formula	system	theory	Hirshfeld charge of the reacting Ti atom (at the transition state) [e]	highest occupied level of the slab (after the step, with any gaseous product gone, relative to vacuum) [eV]	lowest unoccupied level of the slab (after the step, with any gaseous product gone, relative to vacuum) [eV]	change in the cell's outward dipole (after the step, with any gaseous product gone, from the surface before the step) [e Å]
α-cristobalite SiO₂(101) with a single-silanol density of 4.9 nm⁻²	reaction O-H* + Ti(C5Me5)(OMe)3 → O-Ti(OMe)3* + C5Me5H (first ligand exchange), periodic cell with a 1.63 nm² cross section	r2SCAN+rVV10	0.92	-7.20	-2.58	0.61